[r2SCAN+SOC] Mg2LaPd(100) surface (space group Cmcm), film thickness 10.7 Å: electronic DOS in a window of about ±0.2 eV centered on the Fermi energy = 0.728 states/eV per atom
[HSE] MgCd2Se2Te (space group P3m1), neutral point defect H_i, 24-atom host supercell: calculated maximum bandgap in the neighbourhood of the Fermi energy = 1.020 eV, calculated ε(lowest unoccupied) − ε(highest occupied) = 0.000 eV
[SevenNet-l3i5 (machine-learned potential)] CuAl5 (space group P-3m1), point defect Ge_Al (site 3 of 3), 1/20 substitution: ΔE_sub = 0.33 eV
[GGA-PBEsol] Cd3Zn2SSe4 (space group R3m) (remark: without LO-TO splitting): highest Γ-point phonon frequency = 286 cm-1